DFT results

Li2MnZr2I12 (P312, no. 149)
functional: r2SCAN+rVV10
atomic volume: 34.3 Å³/atom